Simulation summary

DFT-r2SCAN run on trigonal HfNbC (P3m1, #156) finished: enthalpy of formation = -0.67 eV per atom
DFT-r2SCAN run on orthorhombic AuCuRb₂C₄ (Pmmm, #47) finished: enthalpy of formation = 0.13 eV per atom